First-principles data

Crystal, Space group, Case, Functional, Remark, Result, measured
α-gallium oxide, -, biaxially strained by -1.5% in the (0001) plane, GGA-PBEsol, -, unit-cell edge length a 4.930 Å; c-axis length 13.62 Å; volumetric mass density 6.516 g/cm^3; mean nearest-neighbour (NN) spacing 1.918 Å; shortest bond length from Ga to its first coordination sphere 1.918 Å; longest center-to-vertex distance in the Ga coordination polyhedron 2.066 Å, "unstrained Ga2O3 (alpha, R-3c): density 6.44 g/cm³; unstrained Ga2O3 (corundum, R-3c): a = 4.982, c = 13.439 Å"
neodymium rhodium carbide NdRh3C, Pm-3m, biaxially strained by +1.5% in the (001) plane, PET-OMat-S (machine-learned potential), -, V/N 15.3 Å³ per atom, -
iron palladium nitride Fe3PdN, Pm-3m, biaxially strained by +1.5% in the (001) plane, GGA-PBEsol, doubtful, E_strain 5.899 meV/atom, -
intermetallic Dy2IrNi, Fm-3m, "ε_[001] = +0.5%, uniaxial", GGA-PBEsol, -, volumetric mass density 12.85 g/cm^3; mean nearest-neighbour (NN) spacing 2.891 Å; shortest bond length from Ni to its first coordination sphere 2.891 Å; longest center-to-vertex distance in the Ni coordination polyhedron 2.891 Å; mean lateral strain ε_lat -0.202 %, -